| Formula | Symmetry | System | Functional | Mean lattice thermal conductivity at 300 K by the Boltzmann equation in a learned potential [W/(m K)] | Lattice thermal conductivity in its best direction at 300 K by the Boltzmann equation in a learned potential [W/(m K)] | Lattice thermal conductivity in its worst direction at 300 K by the Boltzmann equation in a learned potential [W/(m K)] | Ratio of the best direction's lattice thermal conductivity to the worst's at 300 K by the Boltzmann equation in a learned potential | Mean lattice thermal conductivity with one isotope of each element at 300 K by the Boltzmann equation in a learned potential [W/(m K)] | Mean width of the phonons, as a share of their frequency, at 300 K by the Boltzmann equation in a learned potential [%] |
|---|---|---|---|---|---|---|---|---|---|
| HfTa8Pt8AuGa9 | P31m | temperature: 300 | Boltzmann equation in PET-MAD, on a structure that the potential relaxed and DFT didn't | 13.29 | 13.49 | 13.20 | 1.02 | 13.34 | 0.46 |
| Ag2AuTaTe4 | P-42m | temperature: 300 | Boltzmann equation in PET-MAD, on a structure that the potential relaxed and DFT didn't | 1.16 | 1.41 | 1.03 | 1.37 | 1.16 | 3.55 |